Computed values

harmonic transition-state theory on r2SCAN+rVV10//rev-vdW-DF2 run on dissociation of adsorbed CH3OH into adsorbed CH3O and H on Mo(111) (remark: the same calculation in rev-vdW-DF2 missed its lab check on barriers) finished: log₁₀ of the forward rate constant kf (s⁻¹) at 200 °C = 9.7, log₁₀ of the forward rate constant kf (s⁻¹) at 300 °C = 10.3, log₁₀ of the forward rate constant kf (s⁻¹) at 400 °C = 10.7, common logarithm of the rate constant of the back reaction in s⁻¹ per site, at 300 °C and unit coverages = -1.5, base-10 logarithm of the reactive sticking coefficient at 300 °C = 0.0